DFT results

[AFQMC on cohesion (with the RPA's size correction)] LiBeAs [P4/nmm]: E_coh (AFQMC) = 3.28 eV atom⁻¹, correlation fraction of the cohesive energy (E_coh^corr/E_coh) = 38 %
[AFQMC on cohesion (with the RPA's size correction)] CaZnH4 [I-42m]: E_coh (AFQMC) = 2.41 eV atom⁻¹, correlation fraction of the cohesive energy (E_coh^corr/E_coh) = 28 %
[AFQMC on cohesion (with the RPA's size correction)] SrGeTeO6 [P312]: E_coh (AFQMC) = 4.72 eV atom⁻¹, correlation fraction of the cohesive energy (E_coh^corr/E_coh) = 47 %
[AFQMC on cohesion (with the RPA's size correction)] tin(II) bromide [Pnnm]: E_coh (AFQMC) = 2.96 eV atom⁻¹, correlation fraction of the cohesive energy (E_coh^corr/E_coh) = 49 % [experimental value: SnBr2 (Pnma): cohesive energy = 2.71 eV per atom (heats of formation)]
[AFQMC on cohesion (with the RPA's size correction)] CsK2P [Fm-3m]: E_coh (AFQMC) = 1.77 eV atom⁻¹, correlation fraction of the cohesive energy (E_coh^corr/E_coh) = 67 %
[AFQMC on cohesion (with the RPA's size correction)] chalcopyrite-type CuPN2: E_coh (AFQMC) = 4.50 eV atom⁻¹, correlation fraction of the cohesive energy (E_coh^corr/E_coh) = 54 %
[AFQMC on cohesion (with the RPA's size correction)] K3OI [Pm-3m]: E_coh (AFQMC) = 2.79 eV atom⁻¹, correlation fraction of the cohesive energy (E_coh^corr/E_coh) = 44 %
[AFQMC on cohesion (with the RPA's size correction)] 3R-silver indium oxide: E_coh (AFQMC) = 4.00 eV atom⁻¹, correlation fraction of the cohesive energy (E_coh^corr/E_coh) = 50 %
[AFQMC on cohesion (with the RPA's size correction)] barium copper sulfur fluoride [P4/nmm]: E_coh (AFQMC) = 4.61 eV atom⁻¹, correlation fraction of the cohesive energy (E_coh^corr/E_coh) = 34 %
[AFQMC on cohesion (with the RPA's size correction)] AgAsTeO6 [P312]: E_coh (AFQMC) = 3.77 eV atom⁻¹, correlation fraction of the cohesive energy (E_coh^corr/E_coh) = 63 %
[AFQMC on cohesion (with the RPA's size correction)] cadmium germanium nitride [I-42d]: E_coh (AFQMC) = 3.82 eV atom⁻¹, correlation fraction of the cohesive energy (E_coh^corr/E_coh) = 56 %
[AFQMC on cohesion (with the RPA's size correction)] Li2CaSiO4 [I-42m]: E_coh (AFQMC) = 5.56 eV atom⁻¹, correlation fraction of the cohesive energy (E_coh^corr/E_coh) = 30 %